First-principles data

According to r2SCAN+rVV10//rev-vdW-DF2, scission of CH3CH2CH3* into CH3CH2CH2* and H* on the (011) face of PtSi terminated by Si (axes b < a < c) (remark: not checked against measurements) has a reaction energy with each species adsorbed separately of -1.36 eV. According to DFT-LDA, monoclinic (P21/c) ZrO2 with Gd on 12.5% and Ti on 6.25% of cation sites and compensating vacancies on 3.12% of O sites (fully relaxed, single Zr26Gd4Ti2O62 SQS) (remark: not checked against measurements) has an average high-frequency dielectric constant ε_∞ of 5.24. According to transition-state theory on r2SCAN+rVV10, the reaction Si-CH3 + HF → Si-F + CH4 of one molecule with one Si-CH3 bond in amorphous hydrogenated silicon carbide (a-SiC:H) containing 42 at.% hydrogen (Si40C44H60 model) (a single bond of length 1.85 Å selected for low TS energy, target Si bound to 4 C, departing C bound to 3 H plus 1 Si at 105°, 111° and 116° from the bond) (remark: not checked against measurements; the glass is a bond-switching model; may be several orders of magnitude too high; no tunnelling or back reaction) has a lg k at 25 °C (rate constant k in s⁻¹, reactant molecule already beside the bond) of -13.7 and a log10 of the reaction rate per bond in s⁻¹ at 25 °C, in equilibrium with the gas at 1 bar of -13.7. At the r2SCAN+rVV10 level, a slab model of the antipolar orthorhombic Pbca HfO2 (011) surface (free-standing, 3 cation layers) (indices in the a, b, c = 10.0, 5.2, 5.0 Å setting, adsorbate-free) (remark: not checked against measurements) shows an energy of the parent bulk crystal relative to the bulk monoclinic (P21/c) phase of 24.0 meV per cation. At the HSE06//r2SCAN+rVV10 level, the removal of one surface atom as SiF3(g) on Si(100)-(2×1) surface with every dimer terminated by one H per atom, loaded with 2.5 HF/nm² (A = 1.18 nm² per surface cell) (remark: not checked against measurements; a rebuilt layer, which a real surface needn't reach; an upper bound) shows a ΔE_removal at the most favorable site found, with any ligands drawn from the surface of 2.45 eV. According to B3LYP-D4/C-PCM with no outer waters, aqueous [AsO4]³⁻ (tetrahedral, singlet) has a zero-point energy (ZPE) of 27.2 kJ mol⁻¹, a harmonic frequency of the symmetric arsenic–ligand stretching mode of 753 cm^-1 and a CN_As of 4. According to DD-PBE0 on HSE06 geometries, H_i in monoclinic HZO (space group #7) (polar orthorhombic phase, Hf and Zr in alternate (001) planes, charge 0, spin 1/2, about C1 symmetry, nucleus: Zr with 7 O at 2.03 to 2.29 Å, 3.55 Å from the atom with the most spin) (remark: hardly checked against measurements for such a metal; this charge is never the stable one; much of the isotropic part may be the PAW potential's error; the isotropic part is numerically unsure by about 3 MHz; the orbital term is left out, and may be large; the isotropic part lacks core polarization) has a ⁹¹Zr isotropic hyperfine coupling constant of -10.5 MHz. At the transition-state theory on optB88-vdW//r2SCAN+rVV10 level, tricarbonyl(trimethylenemethane)ruthenium adsorbed on a full inhibitor layer of butyltrihydroxysilane (bound by Si(nBu)(OH)3 → SiC4H11O3* + H*; 2.8 per nm²), less one molecule per cell, on methylated amorphous SiO2 with 2.8 × 10¹⁴ Si-CH3/cm² and 1.4 × 10¹⁴ OH/cm² (SiOCH model) (A = 1.45 nm², P = 10 Pa) (remark: not checked against measurements; one patch of a glass that a learned potential made; the slab may have a lower form; with estimated vibrations) shows a log10 of the fractional coverage of physisorbed or chemisorbed intact molecules in equilibrium with the gas at 250 °C, not counting reactions of -4.9. According to LC-ωPBE-D3(BJ)/SMD//B3LYP-D4, the aqueous cleavage of the Si-O bond of Si(C2H5)(OH)2-OSiH3 (a cluster model of a low-k film or a silane's monolayer) by water (model with 3 extra explicit waters, reacting associatively in pure water) (remark: this method missed its lab check) has a Gibbs free energy of the reactant complex relative to the separated reactants at 25 °C of 15.2 kJ mol⁻¹, a ΔG(INT) vs. separated reactants (adduct, 25 °C) of 111.0 kJ mol⁻¹ and a Gibbs free energy of the product complex relative to the separated reactants at 25 °C of 30.7 kJ mol⁻¹. According to r2SCAN+rVV10, the reaction Ru(PhEt)(Et-chd) → Ru(PhEt)* + Et-chd (Ru(PhEt)(Et-chd) = (1-ethyl-1,4-cyclohexadiene)(ethylbenzene)ruthenium) on (0001) surface of β-Si3N4 with 6.0 OH and 6.0 NH groups per square nanometre (slab cell with a surface area of 1.50 nm²) (remark: this method missed its lab check on barriers; a lower path may exist; from a constrained structure, not a true saddle; the slab has a lower form) has an E_a from the adsorbed state of 2.91 eV and an apparent activation energy relative to the separated reactants of 2.01 eV. According to DFT-LDA, the anatase polymorph of TiO2 with 2 Sc and 1 Mo incorporated substitutionally at Ti sites for every 16 formula units (most stable configuration found, cell and ions fully relaxed, P-4m2 symmetry, ideal anatase axes (a ≤ b)) (remark: the same calculation in r2SCAN+rVV10 missed its lab check; the soft mode is very sensitive to the pseudopotentials) has a soft-mode frequency (E ∥ a) of 84 cm^-1, a soft TO mode frequency for E ∥ b of 84 cm^-1, a soft phonon frequency for polarization along c of 340 cm^-1, a soft-mode fraction of the ionic dielectric constant along a of 0.14, a b-axis soft-mode contribution normalized to the b-axis ionic dielectric constant of 0.14 and a soft-mode fraction of the ionic dielectric tensor component ε_ion,cc of 0.53. At the r²SCAN level, an O atom (bonded to 1 In, 1 Ga and 1 Zn; 3.24 Å from the defect) at interstitial H (charge -1; as a hydroxyl; nearest metals Zn at 2.5 Å, Ga at 2.6 Å, Ga at 2.6 Å, Zn at 2.7 Å and In at 3.0 Å) in InGaZnO4 with an amorphous structure (remark: such values missed their lab check; a learned potential made the glass; it may ionize in a larger cell; metals trap two of the electrons, and in HSE06 such forms are almost never as stable as charge +1; includes a lasting rearrangement of the glass) shows a ¹⁷O C_Q of -3.43 MHz and an EFG tensor asymmetry of 0.71. According to scalar-relativistic r2SCAN, an isolated Sc⁰–Mo⁰ atom pair (lowest-energy electronic solution found, head-on encounter, energy as E_CM) (remark: not checked against measurements) has a distance of closest approach r_0 at E = 1 eV of 1.691 Å, a distance of closest approach r_0 at E = 3 eV of 1.610 Å, a distance of closest approach r_0 at E = 10 eV of 1.452 Å, a distance of closest approach r_0 at E = 30 eV of 1.264 Å, a distance of closest approach r_0 at E = 100 eV of 1.022 Å and a distance of closest approach r_0 at E = 300 eV of 0.803 Å. According to scalar-relativistic r2SCAN, an isolated pair of neutral Rh and Cd atoms (lowest electronic state found) has a gap from the lowest to the next electron configuration found with the atoms 1.1 Å apart of 0.49 eV, a gap from the lowest to the next electron configuration found with the atoms 1.2 Å apart of 0.68 eV, a gap from the lowest to the next electron configuration found with the atoms 1.3 Å apart of 0.89 eV, a gap from the lowest to the next electron configuration found with the atoms 1.8 Å apart of 0.25 eV, a gap from the lowest to the next electron configuration found with the atoms 2 Å apart of 0.18 eV and a gap from the lowest to the next electron configuration found with the atoms 2.2 Å apart of 0.32 eV. At the RPBE//r2SCAN+rVV10 level, the reaction Ge2H6(g) → GeH3* + GeH3* (dissociative adsorption) at the two atoms of one dimer (bare Si and bare Si) on otherwise hydrogen-terminated silicon (001)-(2×1) with one gallium atom just below the adsorption site (lateral cell area of 2.36 nm²) (remark: r2SCAN+rVV10 missed its lab check on barriers) shows an activation barrier from the adsorbed state of 0.54 eV, a TS energy vs. separated reactants of 0.69 eV and an E_a,overall (largest energy increase from any state to a later one) of 0.69 eV. According to HSE, one added water molecule (whole or as two hydroxyls) in amorphous In-Zn oxide (In:Zn = 1:1) (at a site beside a void where it rests at charge 0 as two hydroxyls, with O bonded to Zn at 1.96 Å, In at 2.11 Å, and O bonded to In at 2.22 Å, In at 2.23 Å, In at 2.55 Å, Fermi level at the conduction band minimum, against water vapour) (remark: a learned potential made the glass; not checked against measurements, and a related check on crystals missed; without dispersion; one site in one model) has a formation energy at charge 0 of -0.96 eV. At the r²SCAN level, interstitial F in TiSi2 (space group Cmcm) (most stable site, F next to 1 Si and 2 Ti) (remark: rough, from a coarse k-mesh) shows a relaxation volume of 15.3 Å³. At the scalar-relativistic r2SCAN level, an isolated pair of neutral He and Al atoms (lowest electronic state found, the interaction energy over the bare nuclei's repulsion) (remark: not checked against measurements) shows a screening function Φ(R = 0.6 Å) of 0.106, a screening function Φ(R = 0.7 Å) of 0.0763, a screening function Φ(R = 0.8 Å) of 0.0541, a screening function Φ(R = 0.9 Å) of 0.0382, a screening function Φ(R = 1 Å) of 0.0271 and a screening function Φ(R = 1.1 Å) of 0.0195. At the HSE06 on r2SCAN+rVV10 geometries level, polar orthorhombic (Pca21) ZrO2 with Sr on 3.12% of the cation sites and compensating vacancies on 1.56% of the O sites ((001) film at +1% biaxial strain, one quasi-random Zr31SrO63 cell, uniform polarization reversal through the tetragonal structure) (remark: not checked against measurements; the tetragonal structure is distorted) shows an activation barrier for ferroelectric switching of 33.1 meV per formula unit. At the PBEsol + Landauer transport level, C at 12.3 atoms per nm² sandwiched by MnP-type NiSi(010) on either side (stack order bottom → top, close-packed rows ∥) (remark: the same calculation in r2SCAN missed its lab check on sharp joins of pure metals; an idealized interface; a lower structure may exist) shows a specific resistance (resistance × area) of 2.08 fΩ m², a ⟨R⟩, average electron reflection probability of 54.2 % and a G/A (Landauer) of 0.2607 ×10¹⁵ S/m². At the r2SCAN+rVV10 level, a C atom (in C5O5W; bonded to O and W; one of 5 alike) of reacted W(CO)6 (split into C5O5W (on Co and Si) and CO (on Co)) on Si-terminated bare CoSi2(111) surface (outermost trilayer Si-Co-Si) (surface coverage 0.91 nm⁻²) (remark: other products may be lower) shows an internuclear distance of the carbon-oxygen bond of 1.15 Å, an internuclear distance of the carbon-tungsten bond of 2.05 Å and a z coordinate relative to the highest non-hydrogen atom of the slab without adsorbate of 2.6 Å. According to r2SCAN+rVV10, the reaction Al-N + HCl → Al-Cl + H-N of one molecule with one Al-N bond in amorphous AlN (at one 1.85 Å bond picked for a low transition state, with the attacked Al bonded to 4 N, and the leaving N to 4 Al at angles of 88°, 92° and 113° to the bond) (remark: this method missed its lab check on reaction energies; a learned potential made the glass; other bonds change too; the search is unsure in glasses with a metal; the molecule falls apart with no barrier; the attacked bond doesn't fully break) has an E(product) − E(empty glass) − E(free molecule) of -0.55 eV. According to r2SCAN+rVV10//rev-vdW-DF2, scission of surface-bound CHCC(O)CHC into surface-bound CCHCO and CHC on Ir(211) (remark: the same calculation in rev-vdW-DF2 missed its lab check) has an activation energy from the adsorbed reactant of 1.01 eV. According to rev-vdW-DF2//r2SCAN+rVV10, the reaction PH3(g) → PH2* + H* (dissociative adsorption; PH2 goes to the Si atom and H to the Ge atom) at neighbouring atoms of two dimers in one row (bare Si and bare Ge) on clean Si(001)-(2×1) surface (lateral cell area of 2.36 nm²) (remark: not checked against measurements) has an adsorption energy before reaction (negative if bound) of -1.10 eV. At the r2SCAN on HSE06 geometries level, W_Ga in β-gallium(III) oxide (charge +2, spin 1/2, on the Ga site with 6 O at a mean 2.00 Å, about Cs symmetry, nucleus: Ga with 4 O at 1.81 to 1.93 Å, 3.4 Å from the atom with the most spin) shows a ⁶⁹Ga quadrupole coupling constant of 31.8 MHz and a site spin magnetisation (Voronoi-cell integration) of 0.001 electrons. According to r2SCAN+rVV10, monoclinic ZrO2 in P21/c symmetry with an Ce fraction of 6.25% on the cation sites, dopants occupying neighbouring cation planes in turn, the planes normal to c of the polar phase (variable-cell relaxation to zero stress, Zr30Ce2O64 supercell) has a shortest pseudocubic lattice parameter of 5.152 Å, a pseudocubic lattice parameter b_pc, with a_pc ≤ b_pc ≤ c_pc of 5.256 Å and a pseudocubic long-axis length of 5.310 Å. At the ωB97M-V//ωB97X-D3(BJ) level, the gas-phase dissociation Ir(hfac)(CO) → Ir(hfac) + CO (hfac: hexafluoroacetylacetonato) (remark: not checked against measurements) shows an energy required to break the bond at T = 0 K of 2.80 eV. At the optB88-vdW//r2SCAN+rVV10 level, the reaction Ru(tmm)(CO)3 → Ru(tmm)(CO)2* + CO* (Ru(tmm)(CO)3 = tricarbonyl(trimethylenemethane)ruthenium) at a full inhibitor layer of HCOOH (bound by HCOOH → CHO2* + ½ H2; 5.6 per nm²), less one molecule per cell, on bare TiN(100) slab (slab cell with a surface area of 1.78 nm²) (remark: not checked against measurements; from a constrained structure, not a true saddle; its electronic state is in doubt; the top may be a constrained point on the way into the layer) shows an apparent activation energy relative to the separated reactants of 0.34 eV, an E_a from the adsorbed state of 1.43 eV and an E_TS(inhibited) − E_TS(uninhibited), each at its best site of 0.91 eV. According to PBE0-D3(BJ)//ωB97X-D3(BJ), the gas-phase ion-pair formation e⁻ + Si(tBu)Cl3 → SiCl3⁻ + tBu⁺ + e⁻ (remark: not checked against measurements) has a reaction threshold energy from thermochemistry at 0 K of 7.39 eV. At the ωB97X-D3(BJ) level, gaseous Si(vinyl)Cl3⁺ (doublet, cation of: trichloro(vinyl)silane) shows a Si–C distance (center to ligand) of 1.920 Å, a length of the shortest bond between central Si and ligand Cl of 1.989 Å, a longest centre–ligand distance r_max(Si–Cl) of 2.014 Å, a smallest C–Si–Cl bond angle of 92 deg, a θ_max(C–Si–Cl) of 110 deg and a minimum Cl-Si-Cl angle of 113 deg. At the PBEsol (partly with r2SCAN force constants) + T-matrix and Boltzmann transport level, P_Ga in zinc-blende gallium(III) arsenide (space group #216) (1 × 10²⁰ neutral defects per cubic centimeter) (remark: the same calculation in r2SCAN missed its lab check; from a small supercell, whose images affect the defect strongly; the force constants are rough) shows an average rate of phonon scattering by defects at 0.5 THz from bond-stiffness changes alone of 0.70 ns⁻¹, an average rate of phonon scattering by defects at 1 THz from bond-stiffness changes alone of 25 ns⁻¹, an average rate of phonon scattering by defects at 1.5 THz from bond-stiffness changes alone of 220 ns⁻¹, an average rate of phonon scattering by defects at 2 THz from bond-stiffness changes alone of 68 ns⁻¹, an average rate of phonon scattering by defects at 3 THz from bond-stiffness changes alone of 38 ns⁻¹ and an average rate of phonon scattering by defects at 4 THz from bond-stiffness changes alone of 38 ns⁻¹. According to ωB97M-V//ωB97X-D3(BJ), the process TiF(OH)2(g) + e⁻ → Ti(OH)2(g) + F⁺(g) + 2e⁻ (remark: not checked against measurements) has a reaction threshold energy from thermochemistry at 0 K of 23.77 eV.